Within PBEsol, SrAg2Ga3 (P6/mmm) is found to have a wavenumber of the lowest-lying optical phonon at the Brillouin zone centre (negative if imaginary) of 46.20 cm^-1.
IrCu6 (R-3m) was studied in mBEEF, where its DOS near EF (about ±0.2 eV) equals 0.396 states/eV per atom.
rhombohedral SnMnTl4F12 (#166) was studied in r2SCAN, where its magnetic moment equals 0.17 μB/atom.
Bi2Sb2STe5 (R3m) (+2% uniaxial strain along [11-20], other dimensions held) was studied in rev-vdW-DF2, where its E_strain equals 2.826 meV per atom and its stress along the uniaxial loading direction (positive for tension) equals 1.402 GPa.
Within BEEF-vdW, orthorhombic ordered Ga0.5Al0.5Bi (#25) (-1.5% biaxial strain in the (001) plane) (remark: doubtful) is found to have an E_strain of 2.805 meV per atom.
Within SevenNet-0 (machine-learned potential), rhombohedral ordered Mg0.2Hg0.8S0.4Se0.6 (#160) (-2.25% biaxial strain in the (0001) plane) is found to have a volume per atom of 27.8 Å³/atom.
Within r2SCAN, La5PSb4 (I4/mmm) is found to have a DOS near EF (about ±0.2 eV) of 0.071 states/eV per atom.
orthorhombic Pb4PdPtBa2 (#38) was studied in MS1, where its DOS near EF (about ±0.2 eV) equals 0.365 states/eV per atom.
Within PET-OMat-S (machine-learned potential), tetragonal IrCr5 (#123) is found to have a c44 of 101.9 GPa, a Hill-averaged Poisson ratio of 0.294, a polycrystalline longitudinal sound velocity of 5.815 km s⁻¹, a polycrystalline shear wave velocity of 3.143 km s⁻¹ and an elastic Debye temperature θD of 454.7 K.
Within HSE06, Sr5S4Se (C2/m) is found to have a volume per atom of 28.2 Å³/atom.
cubic Ni2GeS4 (#227) (+3% biaxial strain in the (001) plane) was studied in r2SCAN, where its theoretical Eg equals 0.00 eV.
Within SevenNet-l3i5 (machine-learned potential), Mg4CdS4Te (I4/m) is found to have a c44 of 35.40 GPa, a Hill-averaged Poisson ratio of 0.278, a polycrystalline longitudinal sound velocity of 5.506 km s⁻¹, a polycrystalline shear wave velocity of 3.054 km s⁻¹ and an elastic Debye temperature θD of 371.3 K.
Within SevenNet-0 (machine-learned potential), monoclinic Sn2Sb2O7 (#12) is found to have a B0 of 89 GPa.
triclinic GaSeS (#2) was studied in LDA, where its me* equals 0.17 m0.
Within LDA, monoclinic PS2 (#5) is found to have a theoretical Eg of 1.86 eV.
Within r2SCAN, hexagonal TlSb2 (#191) (on the lattice of TlBi2) is found to have a mean nearest-neighbour (NN) spacing of 3.339 angstrom and a mean distance d_avg of the 11 nearest atoms from the Sb site of 3.546 angstrom.